Simulation summary

## Ni2SbTe2 in P63/mmc
r2SCAN+rVV10 results
exfoliation energy: 27.4 meV/Å²
exfoliation energy without the dispersion term: 7.9 meV/Å²

## Hf15Te16 in I4mm
r2SCAN+rVV10 results
exfoliation energy: 29.8 meV/Å²
exfoliation energy without the dispersion term: 9.2 meV/Å²

## Bi2Ge2S5 in P-3m1
r2SCAN+rVV10 results
exfoliation energy: 17.9 meV/Å²
exfoliation energy without the dispersion term: 2.7 meV/Å²

## Fe9Si12B3O40NH8 in Cm
r2SCAN+U+rVV10 results
exfoliation energy: 7.1 meV/Å²

## AgAlP2S6 in C2
r2SCAN+rVV10 results
exfoliation energy: 16.7 meV/Å²

## Rb2TlPt3Ir3B7N7Te12 in P3
r2SCAN+rVV10 results
exfoliation energy: 29.7 meV/Å²

## VTe3 in Cmcm
r2SCAN+rVV10 results
exfoliation energy: 26.4 meV/Å²
exfoliation energy without the dispersion term: 6.7 meV/Å²

## Tl2Ca(CN2)2 in P-3m1
r2SCAN+rVV10 results
exfoliation energy: 19.2 meV/Å²
exfoliation energy without the dispersion term: 5.9 meV/Å²

## cobalt diselenide (CoSe2) in P-3m1
r2SCAN+rVV10 results
exfoliation energy: 37.4 meV/Å²
exfoliation energy without the dispersion term: 17.6 meV/Å²

## Bi2GeS4 in R-3m
r2SCAN+rVV10 results
exfoliation energy: 17.7 meV/Å²
depth of a free layer's highest filled level below the vacuum's: 6.25 eV
net moment of a free layer: 0 μB per nm²
calculated excess of a free layer's least direct gap over its band gap: 0.24 eV
calculated excess of a free layer's band gap over the crystal's: 0.21 eV

## Bi2Pt2AuTe4 in P-3m1
r2SCAN+rVV10 results
exfoliation energy: 45.8 meV/Å²
exfoliation energy without the dispersion term: 21.3 meV/Å²

## InTe3 in P-3m1
r2SCAN+rVV10 results
exfoliation energy: 16.1 meV/Å²
exfoliation energy without the dispersion term: 3.5 meV/Å²

## uranyl sulfate (UO2(SO4)) in P-1
r2SCAN+rVV10 results
exfoliation energy: 14.0 meV/Å²

## GaVO3(OH)2 in P-1
r2SCAN+rVV10 results
exfoliation energy: 23.8 meV/Å²

## Mn4(As3O6)(OH)5 in P-1
r2SCAN+U+rVV10 results
exfoliation energy: 17.0 meV/Å²
exfoliation energy without the dispersion term: 3.5 meV/Å²

## HfTe8 in R-3
r2SCAN+rVV10 results
exfoliation energy: 19.0 meV/Å²
exfoliation energy without the dispersion term: 5 meV/Å²